Calculated properties

thermal atomic layer deposition of molybdenum on Mo(110) from Mo(ethylbenzene)2 with H2O as the co-reactant, doses: 10 Pa for 2 s then 100 Pa for 10 s, with 5 s purges, PhEt: ethylbenzene
functional: a mean-field microkinetic model on optB88-vdW//rev-vdW-DF2 (worse than guessing on published processes)
remark: this model missed its lab check; the model has no sink for the precursor's carbon, so any that stays limits growth; saturation is unsure, as dense layers rebuild the surface; self-limited growth, with solid Mo2C favoured
net Mo growth per cycle (400 °C): 0.42 atoms/nm²

thermal ALD of MoSi2 on Si-terminated hexagonal MoSi2(10-11) from Mo(N(CH3)2)4, then SiH4, then H2, doses: 10 Pa for 2 s then 100 Pa for 10 s then 100 Pa for 10 s, with 5 s purges
functional: a mean-field microkinetic model on rev-vdW-DF2 (worse than guessing on published processes)
remark: this model missed its lab check; growth from the precursor alone may be false; the model has no sink for the precursor's carbon, so any that stays limits growth; saturation is unsure, as dense layers rebuild the surface; unlimited, CVD-like growth from an endless supply of gas, off the film's composition, with solid Mo2C favoured
net Mo growth per cycle (200 °C): 3000 atoms/nm²
net Si growth per cycle (200 °C): 890 atoms/nm²
net Mo growth per cycle (300 °C): 110000 atoms/nm²
net Si growth per cycle (300 °C): 6900 atoms/nm²